Simulation summary

When the mean line of the regular Ga atoms inside the amorphous InGaZnO4 in a stack of a-SiO2 on a-InGaZnO4 (model 2) is calculated with PBEsol ΔSCF on HSE06 geometries (remark: one small model of the interface), the EB(Ga 2p, solid, from a-InGaZnO4 VBM) − EB(Ga 2p, GaCl3 gas, from E_vac) is -10.15 eV.
We ran HSE06 ΔSCF on the mean line of the regular Ga atoms inside the GaN in a stack of HfO2/GaN(0001) interface (remark: one small model of the interface) and found that its Ga 2p binding energy measured from the GaN valence-band maximum minus that of gaseous GaCl3 measured from the vacuum level is -11.13 eV.